Compound; Space group; Case; Theory; Remark; Electron affinity [eV]
ZnAgPO4; I-4; (100) slab, 10.2-Å-thick slab; SCAN+rVV10; -; 4.78
Bi2BaO4; R-3m; two-dimensional (2D) nanosheet, 3-layer-thick film; PBEsol; -; 2.13
TaMoVO6; P-421m; (101) slab, 8.3-Å-thick slab; MS1; -; 4.51
MgSn4ZnO6; -; neutral Mg-on-Sn antisite (site 3 of 4) in a sheet, 36-atom cell; LDA+U; doubtful; 2.97
Rb3TaSe2Po2; Fmm2; (110) surface, 21.2 Å film; SCAN+rVV10; -; 3.26
RbSnCl3; Amm2; (010) surface, 7.6 Å film; HISS; doubtful: the cells may differ in a second way, such as a distortion that only some of them made, so their differences needn't come from the stated change; 2.44
VZnInF6; P312; (11-20) slab, 8.0-Å-thick slab; r²SCAN; -; 4.44
SnRaF6; R-3; (11-20) slab, 3.8-Å-thick slab; HISS+SOC; -; 2.58
PdCs2Te2; Immm; (100) slab, 8.1-Å-thick slab; HISS; -; 2.12
BSe; Fmm2; sheet, 2 layers; LDA; doubtful: the result may owe much to the strain of another method's geometry; 3.40
BiAgSr2; Fm-3m; (110) slab, 5.6-Å-thick slab; r²SCAN; -; 2.78
Al2Mg2S2Se3; -; neutral point defect V_Se (6-fold site) in a sheet, 36-atom simulation cell; HSE06; -; 2.87